Formula  Case  Method  Remark  Result
C replacing one Si atom near the interface of the Si$_{3}$N$_{4}$/Si(001) stack after H addition  3.8 Å into the Si from interface 1  r2SCAN  one site in one model; one charge is only metastable; the same calculation in HSE06 missed its lab check  transition level above valence band of Si (+1/0) 0.93 eV; transition level above valence band of Si (+1/-1) 0.92 eV; transition level above valence band of Si (0/-1) 0.91 eV
Si vacancy near the SiO$_{2}$/Si(111) interface  3.8 Å into the Si from interface 2, at a site bonded to 4 Si  r2SCAN  one site in one model; one charge is only metastable; the defect moves or rebonds away from this site; a nearby site is lower; a lower state of another sort isn't counted; the same calculation in HSE06 missed its lab check  transition level above valence band of Si (+2/+1) -0.29 eV
Pt substituting for Si near the interface between Si$_{4}$O$_{5}$N$_{2}$ and Si(001)  3.4 Å into the Si from interface 1  TASK  one site in one model  transition level above valence band of Si (0/-1) 0.64 eV
N replacing one Si atom near the interface of the HfO$_{2}$/Si(001) stack after H addition  1.8 Å into the Si from interface 1, the upper (001) face of Si against HfO2  TASK  one site in one model; one charge is only metastable; the passivant doesn't stay bonded at the defect; includes a wider rearrangement of the stack; its depth differs with its charge; the same calculation in HSE06 missed its lab check  transition level above valence band of Si (+2/0) -1.91 eV; transition level above valence band of Si (+1/0) -3.65 eV; transition level above valence band of Si (0/-1) 2.11 eV